[optB88-vdW//r2SCAN+rVV10] amorphous Si₃N₄ with surface densities of 4.3 NH₂ and 4.3 NH per nm², Si2H6 adsorbed, 1.16 nm² cell (remark: not checked against measurements; one patch of a glass that a learned potential made; the slab has a lower form): molecular adsorption energy (negative if bound) = -0.60 eV